Simulation summary

| formula | symmetry | case | functional | remark | result |
|---|---|---|---|---|---|
| one Ru atom on free-standing monolayer h-BN with a four-atom hole (one N and its three neighbours) whose 6 rim atoms each carry one H | - | where it lands, in a periodic sheet of 74 atoms | HSE06+rVV10 on r2SCAN+rVV10 geometries | - | HOMO energy relative to the vacuum level on the atom's side -4.72 eV; lowest unoccupied level relative to vacuum on the atom side -2.47 eV |
| amorphous In-Ga oxide (In:Ga = 2:1) | - | O vacancy (charge +1; the missing O was bonded to 2 In and 1 Ga; nearest metals In at 1.8 Å, In at 2.1 Å, Ga at 2.6 Å, Ga at 3.2 Å and Ga at 3.4 Å) | HSE | not checked against measurements; a learned potential made the glass | energy above the average of the two neighbouring charge states (positive values indicate a form that is never stable) 1.09 eV |
| reaction Mo(CH2CHCH2)Cp(CO)2* + H* → MoCp(CO)2* + CH3CHCH2* on Mo(321) | - | - | rev-vdW-DF2 | this method missed its lab check; the saddle is only one stage's, and another may be higher; a lower path, on which other bonds change too, may exist; the barrier may be far too high, as the path may not begin at the reactant's lowest pose; DFT didn't follow the whole path | transition-state energy relative to the separately adsorbed reactants 2.08 eV |
| gaseous Al(NMe2) | - | - | PBE0-D3(BJ) | - | dipole moment 1.20 D; orbital energy of the HOMO -6.14 eV; calculated ε_LUMO − ε_HOMO 4.86 eV; vibrational zero-point energy 213.4 kJ/mol; S⦵(298 K) 304 J/(mol K); harmonic IR peak position of the most intense band 2976 1/cm |
| HCOO on F/Rh(111) at an F precoverage of 11.9 atoms/nm² | - | surface cell area 1.01 nm² | rev-vdW-DF2 | - | minimum bond length from adsorbed-species oxygen to surface rhodium 2.03 angstrom; adsorbate O–C bond length 1.27 angstrom; adsorbate C–H bond length 1.10 angstrom |
| gaseous Nb(SH)2 | - | name: bis(sulfanyl)niobium | PBE0-D3(BJ)//ωB97X-D3(BJ) | not checked against measurements; a ground state's spin is unsure | adiabatic electron affinity (EA_a) 1.49 eV; vertical electron detachment energy of the anion 1.92 eV |
| germanium-doped wurtzite Al0.75Sc0.25N (12.5% of the cation sites) with 4.17% compensating cation vacancies | - | zero external stress, random alloy modelled by one Al28Sc12Ge6N48 SQS | r2SCAN+rVV10 | - | volume/cation 22.66 Å³; c-to-a ratio 1.545; mean dimensionless internal parameter, u 0.3979 |
| the gas-phase reaction RuI3 → RuI2 + I | - | - | PBE0-D3(BJ) | not checked against measurements; spin-orbit coupling is treated only roughly | ΔHr(T = 298 K) 164.8 kJ/mol; ΔS_reaction (T = 298 K, P = 1 bar) 106 J/(mol K) |
| amorphous SiO2 with 4.1 OH per nm² | - | pivalic acid adsorbed, 1.45 nm² cell | transition-state theory on ωB97M-V//r2SCAN+rVV10 | not checked against measurements; one patch of a glass that a learned potential made; the slab has a lower form | activation energy for molecular desorption from the Arrhenius equation at 250 °C 1.20 eV; log10 of the rate constant for non-dissociative desorption in s⁻¹ at 150 °C 4.4; log10 of the rate constant for non-dissociative desorption in s⁻¹ at 250 °C 7.1; log10 of the rate constant for non-dissociative desorption in s⁻¹ at 350 °C 8.9; log10 of the rate constant for non-dissociative desorption in s⁻¹ at 450 °C 10.3 |
| gas-phase dissociative ionization e⁻ + AlF3(OMe2) → AlF2(OMe2)⁺ + F + 2 e⁻ | - | - | PBE0-D3(BJ)//ωB97X-D3(BJ) | not checked against measurements | thermodynamic threshold (T = 0 K) 12.99 eV |
| wurtzite Al0.75Sc0.25N doped with 16.7% Ga on the cation sites | - | (0001)-oriented film at -1% biaxial strain, single Al28Sc12Ga8N48 special quasirandom structure | r2SCAN+rVV10 | this method missed its lab check | electromechanical coupling coefficient k_t² 9.4 % |
| P in place of one N atom in the top plane of the TiN(100) surface | - | phosphorus relaxes away from the ideal site | rev-vdW-DF2 | - | vertical offset of P above the highest atoms of the clean substrate 1.02 angstrom; off-site displacement of P 1.02 angstrom; minimum P–Ti interatomic distance 2.50 angstrom; Bader charge on P -1.32 e; largest atomic displacement in the host lattice 0.12 angstrom |
| a-InZnO (In:Zn = 1:1) | - | Zn atom (bonded to 4 O at 1.90 to 2.03 Å), undefected host, quenched structure no. 1 | r2SCAN with semicore states | such values missed their lab check; a learned potential made the glass | zinc-67 quadrupolar coupling C_Q -21.5 MHz |
| H3O⁺-assisted hydrolysis of Ga(OH)2(H2O)–AsH2 (a cluster mimicking GaAs) at the Ga–As bond in water | - | no further explicit waters, etchant at 1 mol/L, hydrolysis | ωB97M-V/SMD//B3LYP-D4 | this method missed its lab check; the metal has fewer neighbors than in many solids, so may react far more easily than its film; the metal may hold too few waters; with so few waters the separated reactants lie too high, so the etchant seems too reactive; ωB97M-V's barriers on metals are below measured ones | activation free energy at 25 °C (largest rise from the reactants or any earlier minimum) 79.1 kJ/mol; log10 of the per-bond transition state theory rate in s⁻¹ at 25 °C in 1 M etchant -1.1 |
| gaseous dmp | - | name: 3-dimethylaminopropyl radical | ωB97M-V without VV10//ωB97X-D3(BJ) | - | dipole moment 0.82 D |
| aqueous cleavage of the Ge-O bond of Ge(OH)3-OSiH3 (a cluster model of SiGe's oxide) by HO2⁻ (keeping its O-O bond) | - | extra explicit waters: 3, etchant: 1 M, mechanism: associative | ωB97M-V/C-PCM//B3LYP-D4 | this method missed its lab check; the change with temperature is unreliable | log10 of the per-bond transition state theory rate in s⁻¹ at 80 °C in 1 M etchant 5.5 |
| bare Cu(111) slab | - | S atom (bonded to H and C, and to Cu of the surface) of intact adsorbed PhSH, coverage = 1.14/nm2 | r2SCAN ΔSCF on r2SCAN+rVV10 geometries | not checked against measurements | core-level S 2p3/2 binding-energy shift (relative to S bonded to H and C in gaseous PhSH, after adding the adsorbate-free surface's work function) -0.57 eV; initial-state part of the S 2p3/2 shift (relative to S bonded to H and C in gaseous PhSH, after adding the adsorbate-free surface's work function) 2.06 eV; final-state (screening) part of the S 2p3/2 shift (relative to S bonded to H and C in gaseous PhSH, after adding the adsorbate-free surface's work function) -2.63 eV |
| reaction acac* + HI* → Hacac* + I* on Co(0001) | - | Hacac: acetylacetone (enol), acac: acetylacetonate | harmonic transition-state theory on r2SCAN+rVV10//rev-vdW-DF2 | the same calculation in rev-vdW-DF2 missed its lab check on barriers; no saddle, as the path falls straight to the products | common logarithm of the rate constant of the forward reaction in s⁻¹ per site, at 200 °C and unit coverages 9.6; common logarithm of the rate constant of the forward reaction in s⁻¹ per site, at 300 °C and unit coverages 10.1; common logarithm of the rate constant of the forward reaction in s⁻¹ per site, at 400 °C and unit coverages 10.4; log10 of the reverse rate constant in s⁻¹ at 300 °C, per site at unit coverages 0.2 |
| gas-phase dissociative ionization e⁻ + FeCpMe(CO) → FeCpMe + CO⁺ + 2 e⁻ | - | - | PBE0-D3(BJ)//ωB97X-D3(BJ) | not checked against measurements; a structure keeps a stray imaginary mode | thermodynamic threshold (T = 0 K) 14.70 eV |
| hydroxylated α-Al2O3(0001), with 15.3 bridging OH per nm² | - | Hf atom (in Cl3Hf; bonded to 3 Cl, and to 3 O of the surface) of the adsorbed product of the step O-H* + HfCl4 → O-HfCl3* + HCl, coverage 0.73 per nm² | PBEsol ΔSCF on r2SCAN+rVV10 geometries | not checked against measurements; the product may have lower forms; less sure for a transition metal in a compound | Hf 4f7/2 CLS relative to Hf coordinated to 4 Cl in an isolated HfCl4 molecule -3.22 eV |
| hexagonal La2O3 | P-3m1 | interstitial H next to interstitial O, in its lowest form at each charge | HSE | not checked against measurements | lowest principal value of the elastic dipole tensor for q = +1, EF = E_VBM (positive = expansive) 9.2 eV; intermediate principal value of the elastic dipole tensor (positive = expansive) for charge state +1, Fermi level at the VBM 16.1 eV; largest principal elastic dipole component, q = +1, Fermi level referenced to and set at the VBM (positive sign for lattice dilation) 21.9 eV |
| 4H-silicon carbide | - | P_Si–H_i, 4H polytype, charge 0, Cs symmetry, local vibrational mode: the highest of 5 | r²SCAN | - | kinetic energy distribution (KED) fraction for the H atom in the defect 0.96; polar angle θ of the displacement relative to c (defect H) 68 ° |
| amorphous In-Ga-Zn-O (In:Ga:Zn = 2:1:2) | - | O atom (bonded to 2 In, 1 Ga and 1 Zn at 1.90 to 2.40 Å), undefected host, quenched structure no. 3 | r²SCAN | such values missed their lab check; a learned potential made the glass | ¹⁷O quadrupolar coupling constant C_Q 1.10 MHz; electric field gradient asymmetry parameter 0.59 |
| BN | F-43m | Ti on B's site, charge +1, no free-carrier scattering, 1e20 defects/cm³, 300 K, relaxation-time approximation | HSE06 (partly with r2SCAN force constants) + T-matrix and Boltzmann transport | the same calculation in r2SCAN missed its lab check on dopants that give free carriers; the defect's scattering is probably a little low; from a small supercell, whose images affect the defect strongly | phonon frequency at 50% thermal conductivity accumulation 11 THz; mean free path below which phonons carry 50% of the heat 96 nm |
| amorphous In-Ga-Zn oxide (In:Ga:Zn = 1:1:4) | - | Zn atom (bonded to 5 O; to 4 O without the defect; 2.63 Å from the defect) at interstitial H (charge +1; as a hydroxyl; nearest metals Ga at 2.5 Å, Zn at 2.5 Å, Zn at 2.5 Å, Zn at 2.6 Å and Zn at 2.9 Å) | LAK on r2SCAN geometries | such values missed their lab check; a learned potential made the glass | zinc-67 quadrupolar coupling C_Q 19.0 MHz |
| gaseous SiOI2 | - | name: diiodooxosilicon | ωB97M-V without VV10//ωB97X-D3(BJ) | not checked against measurements | rotationally averaged electronic polarisability in the static limit 14.3 Å³ |
| LiAu3Sn4 | P6_3mc | r2SCAN-optimized geometry | HSE | - | ⟨vF⟩ 9.59 ×10⁵ m/s |
| N2* -> 2 N* on Al-terminated RuAl(100) | - | - | RPBE//rev-vdW-DF2 | not checked against measurements | ΔE of reaction with adsorbates at infinite separation -0.65 eV |
| amorphous In-Ga-Zn-O (In:Ga:Zn = 1:3:2) | - | Zn atom (bonded to 4 O and 1 H; to 5 O without the defect; 1.85 Å from the defect) at an O vacancy holding one H (charge -1; as H on metal; the missing O was bonded to 3 Ga and 1 Zn; nearest metals Ga at 2.0 Å, Ga at 2.2 Å, Ga at 2.4 Å, Zn at 2.4 Å and Ga at 3.0 Å) | r²SCAN | not checked against measurements; a learned potential made the glass; it may ionize in a larger cell; metals trap two of the electrons, and in HSE06 such forms are almost never as stable as charge +1; includes a lasting rearrangement of the glass; without the cell's charged background, about 0.2 eV higher per unit of positive charge; with the core hole its sign may differ | initial-state Zn 1s core-level binding energy shift relative to the Zn average in the defect-free film 0.24 eV; Zn 1s binding energy shift in the initial-state approximation, relative to the same atom without the defect 0.30 eV |
| electron-impact cracking of TaH2Cl gas to TaH2⁺ + Cl + 2e⁻ | - | - | B2GP-PLYP-D3(BJ)//ωB97X-D3(BJ) | not checked against measurements | thermodynamic threshold (T = 0 K) 12.60 eV |
| coincidence interface of Ir(111) with O-terminated α-quartz SiO2(0001) | - | near-coincidence 13:4 cell, rotated through 13.9°, SiO2 layer under -0.4% and -0.4% in-plane strain | GGA-PBEsol | the same calculation in r2SCAN missed its lab check; an idealized interface; the partner has distorted; the bare oxygen-rich face may have a lower form | work of adhesion (W_adh) 3.38 J/m2 |
| CH3C* → CH3* + C* on Al/Sc-terminated Al3Sc(111) | - | - | optB88-vdW//rev-vdW-DF2 | not checked against measurements; an adsorbed atom has sunk below the surface | ΔE of reaction with adsorbates at infinite separation -0.40 eV |